crystal & space group & method & energy spacing of the two uppermost valence bands [eV] \\
\hline
orthorhombic Ac$_2$LaP$_3$ & Immm, orthorhombic & r2SCAN+rVV10 & 0.00 \\
trigonal Cl$_6$LiRhTl$_2$ & P$\bar{3}$m1, trigonal & r2SCAN+rVV10 & 0.00 \\
orthorhombic H$_4$Mg$_2$Ru & Cmcm, orthorhombic & DFT-r2SCAN & 0.46 \\
monoclinic C$_{12}$H$_{15}$NO$_6$ & P2$_1$, monoclinic & r2SCAN+rVV10 & 0.00 \\
monoclinic As$_2$NaO$_7$Y & C2, monoclinic & DFT-r2SCAN & 0.11 \\
tetragonal Cl$_4$K$_2$Pd & P4/mmm, tetragonal & r2SCAN+rVV10 & 0.02 \\
triclinic C$_5$H$_8$N$_6$OS$_2$ & P$\bar{1}$, triclinic & r2SCAN+rVV10 & 0.04 \\
orthorhombic F$_7$Lu$_2$Tl & Cmmm, orthorhombic & DFT-r2SCAN & 0.16 \\
monoclinic IrPSe & P2$_1$/c, monoclinic & DFT-r2SCAN & 0.33 \\
Er(HSO4)3 & P21/c & DFT-r2SCAN & 0.00 \\
Bi4In2S9 & P-3c1 & r2SCAN+rVV10 & 0.25 \\
trigonal BiIMgO$_6$ & P312, trigonal & DFT-r2SCAN & 0.94 \\